1. Rh2NiGe [Fm-3m]: r2SCAN formation energy -0.32 eV per atom
2. Ba3BiO [#221]: PBE magnetic moment 0.00 μB per atom
3. Sb in Cu at 200 °C: PBEsol solute's relaxation volume 10.9 Å³, attempt frequency 3.22 THz
4. KSr5TaO8 [#71]: r2SCAN volume 17.0 Å³ per atom
5. tetragonal bismuthyl chloride: DD-r²SCANH with spin-orbit coupling excess of the least direct gap over the band gap by DD-r2SCANH 0.51 eV
6. Pt2AuCd [#10]: PBE formation energy -0.15 eV per atom
7. K2SrHgF6 [P21/c]: r2SCAN density 4.43 g/cm³, cohesive energy 3.83 eV/atom
8. CaLaGe3 [Cmcm]: r2SCAN volume 24.3 Å³ per atom
9. NaCaYCl6 [#146]: r²SCAN+rVV10 magnetic moment 0.00 μB per atom
10. Ga4Si [#216]: r²SCAN+rVV10 volume 37.4 Å³ per atom
11. Sr2BiI [#166]: HSE06 calculated band gap 1.56 eV
12. TlHfSeS [P3m1]: r²SCAN+rVV10 volume 25.6 Å³ per atom
13. Ti5Sn3 [#193]: r2SCAN magnetic moment 0.00 μB per atom
14. lithium fluoride: r2SCAN calculated band gap 10.31 eV; vs observed: band gap 13.6 eV (NaCl structure)
15. Yb3GeO [Pnma], (001) surface: r²SCAN+rVV10 work function 2.71 eV
16. ThUAl6(0001) slab [#187]: RPBE adsorption energy of H by RPBE -0.33 eV
17. Sr3ScGaO6 [#167], ion: H, by: interstitial, directions: 1: r²SCAN (on a learned potential's structures, which DFT didn't relax again where its forces were small, with any size correction from that potential's own relaxations) migration barrier for interstitial H 0.50 eV
18. LaTa7W2 [P4/nmm]: r2SCAN volume 19.2 Å³ per atom
19. ThRh(010) slab [#63]: r2SCAN surface energy 1.12 J/m²
20. RhIrAs [#216]: r²SCANh density 13.37 g/cm³
21. ZnRh2Se4 [#227]: r2SCAN formation energy -0.60 eV per atom
22. N-doped SiC (3×10¹³ cm⁻³) under +0.15% strain: VASP (PBEsol) binding energy 45.6 meV, freeze-out temperature 56.2 K
23. molybdenum dinitride [#160]: r²SCAN+rVV10 cohesive energy 4.89 eV/atom
24. La2NiIn [#63], H at an interstitial site: r2SCAN binding energy of one added H atom 1.16 eV, volume that one added H atom takes up 4.4 Å³, change of the cell's net moment with one H atom added -0.68 μB
25. Na3Ce2Th [#164]: r2SCAN formation energy 0.09 eV per atom
26. NV⁻ in 3C-SiC with side Sn+Sn+Sn at (−1, −1, +2)% strain: ΔSCF r²SCAN with Berry-phase dipoles Stark dipole along z -0.132 D
27. HfGeTe [P4/nmm], (001) surface: r²SCAN+rVV10 work function 4.83 eV
28. ordered USb1.5As0.5 [#115]: r2SCAN largest atomic moment 2.21 μB, magnetisation 0.00 T, size of the spin polarisation at Fermi level 0.0 %, lead of parallel spins over the best other order -112 meV per magnetic atom
29. Ti5AlSb2(001) slab [#140]: r2SCAN surface energy 1.68 J/m²
30. WSe2 with 10^20.65 tantalum dopant atoms per cubic centimetre, synthesized at 1000 °C with the anion share set to 0.6: HSE06 with charged-cell correction acceptor level 0.151 eV
31. ThRhP [I41md], (112) surface: r2SCAN adsorption energy of whole CH4 in r2SCAN -0.21 eV
32. Tb5Ni2Sb [I4/mcm], compare: mixture: BEEF-vdW formation energy in BEEF-vdW -0.537 eV per atom, spread of the formation energy over BEEF-vdW's ensemble 0.083 eV per atom, spread of the energy above the mixture of its competing phases 12 meV per atom, share of the ensemble in which it lies below the mixture of its competing phases 44 %